Si(111), with one H on each top Si atom, etch step (*Si)SiHCl2 + HCl(g) → *SiH + SiHCl3(g) (HCl breaking the last Si-Si back bond), 1.15 nm² cell by HSE06-D3(BJ)//r²SCAN+rVV10 with a ωB97M-V cluster correction (remark: r2SCAN+rVV10 missed its lab check on barriers) => activation barrier (from the adsorbed state) 1.80 eV, transition-state energy (relative to the separated reactants) 1.59 eV, reverse barrier (from the adsorbed products) 2.46 eV, overall barrier (largest rise from any state to a later one, desorption included) 1.80 eV
silanol-terminated alpha-quartz SiO2 (0001) surface, 9.7 OH nm⁻², all geminal, etch step (*O)2Si(OH)2 + HF(g) → (*O)2SiF(OH) + H2O(g) (HF replacing OH, with a neighbouring group of the surface as the proton's relay), lateral cell area of 1.44 nm² by ωB97M-V//r²SCAN+rVV10 (remark: r2SCAN+rVV10 missed its lab check on barriers; a lower path may exist) => activation barrier (from the adsorbed state) 1.31 eV, transition-state energy (relative to the separated reactants) 0.85 eV, reverse barrier (from the adsorbed products) 1.31 eV
β-Si3N4(0001) terminated with 6.0 NH2 and 6.0 NH groups per nm², reaction N-WF5* + NH3 → N-WF4(NH2)* + HF (co-reactant's ligand exchange; following N-H* + WF6 → N-WF5* + HF; the grafted W is bonded to one N of the surface; one surface proton has also moved), 1.50 nm² slab cell by ωB97M-V//r²SCAN+rVV10 (remark: r2SCAN+rVV10 missed its lab check on barriers) => activation barrier (from the adsorbed state) 0.88 eV, transition-state energy (relative to the separated reactants) 0.39 eV, reverse barrier (from the adsorbed products) 0.28 eV, overall barrier (largest rise from any state to a later one, desorption included) 1.12 eV
hydroxylated α-Al2O3(0001) with 15.3 bridging OH/nm², reaction O-H* + Ru(EtCp)2 → O-Ru(EtCp)* + EtCpH (first ligand exchange), 1.37 nm² slab cell by r²SCAN+rVV10 (remark: this method missed its lab check on barriers) => activation barrier (from the adsorbed state) 3.65 eV, transition-state energy (relative to the separated reactants) 2.59 eV, reverse barrier (from the adsorbed products) 0.53 eV
Si0.5Ge0.5(100)-(2×1) with its dimer atoms each bearing one H, etch step (*Ge)2(*GeH)SiH + H2O(g) → (*Ge)2SiH(OH) + *GeH2 (H2O breaking the Si-Ge dimer bond), site with one Si atom initially bonded to one H (1.49 Å) and three Ge (2.38, 2.39, 2.44 Å), 1.22 nm² surface cell by r²SCAN+rVV10 (remark: this method missed its lab check on barriers; one random arrangement of the alloy) => activation barrier (from the adsorbed state) 1.14 eV, transition-state energy (relative to the separated reactants) 0.95 eV, reverse barrier 1.65 eV, overall barrier (largest rise from any state to a later one) 1.14 eV
F-covered monoclinic HfO2(-111), 18.3 F atoms/nm², ligand transfer F* + AlCl(CH3)2 → CH3* + AlFCl(CH3), which hands CH3 to a top Hf atom (originally bonded to 5 F and 3 O), lateral cell area of 1.31 nm² by ωB97M-V//r²SCAN+rVV10 (remark: r2SCAN+rVV10 missed its lab check on barriers; a higher saddle may lie on the way; other bonds change too; the barrier may be largely the molecule's release from another site; the starting site has a lower form; the surface is metastable, as it has a lower form) => activation barrier (from the adsorbed state) 1.07 eV, transition-state energy (relative to the separated reactants) -0.43 eV, reverse barrier (from the adsorbed products) 0.69 eV, overall barrier (largest rise from any state to a later one, desorption included) 1.87 eV
hydrogen-passivated germanium (110) surface, reaction Si3H8(g) + H* → Si2H5* + SiH4(g) (exchange with a surface group; the molecule's Si atom gives one of its own H atoms to the leaving group, and takes the surface's) at a surface Ge atom, 1.36 nm² slab cell by RPBE//r²SCAN+rVV10 (remark: not checked against measurements) => activation barrier (from the adsorbed state) 1.76 eV, transition-state energy (relative to the separated reactants) 1.99 eV, reverse barrier (from the adsorbed products) 1.90 eV, overall barrier (largest rise from any state to a later one, desorption included) 1.99 eV
bare Mo(110), reaction SiMe3Cl → SiC3H9* + Cl* (SiMe3Cl = chlorotrimethylsilane), 1.12 nm² cell by rev-vdW-DF2//r²SCAN+rVV10 (remark: r2SCAN+rVV10 missed its lab check on barriers) => activation barrier (from the adsorbed state) 0.37 eV, transition-state energy (relative to the separated reactants) -0.32 eV